Simulation summary

Calculations on Hf$_{2}$GeSiS$_{2}$ (space group P$\bar{4}$m2) with PET-OMat-S (machine-learned potential) yield a shear modulus (Hill average) of 84.88 GPa, a Young's modulus (Hill average) of 208.8 GPa, an elastic constant C11 of 241.7 GPa, an elastic constant C12 of 73.94 GPa, an elastic constant C13 of 76.77 GPa and an elastic constant C33 of 222.2 GPa.
Calculations on double perovskite Cs$_{2}$AgInBr$_{6}$ (space group Fm$\bar{3}$m) with r²SCAN yield a shear modulus (Hill average) of 11.01 GPa, a Young's modulus (Hill average) of 29.00 GPa, an elastic constant C11 of 41.89 GPa, an elastic constant C12 of 18.73 GPa and an elastic constant C44 of 10.64 GPa.